DFT results

When Ti substituting for Sc at the coincidence interface of Al3Sc(111) with Ti(0001) (replacing one Sc atom 3.6 Å from the interface, one solute per 0.87 nm², 1:4 commensurate surface cells, twist angle 0°, in-plane strains of -1.6% and -1.6% in Ti) is calculated with DFT-r2SCAN (remark: not checked against measurements; an idealized interface, with no sites tried inside the Ti), the E_seg vs. substitutional solute in bulk Al₃Sc (E_seg < 0: segregation favored) is -0.05 eV. We ran DFT-r2SCAN on P substituting for Al at the coincidence interface of Al₃Sc(111) with N-terminated wurtzite AlN(000-1) (A = 1.16 nm² per solute, coincidence lattice of 4:13 surface meshes, azimuthal rotation 13.9°, AlN strained by 3.2% and 3.2%) (remark: not checked against measurements; an idealized interface, with no sites tried inside the AlN) and found that its ΔE_seg for the lowest-energy segregation site, bulk Al₃Sc substitutional reference (negative = attractive) is -1.01 eV.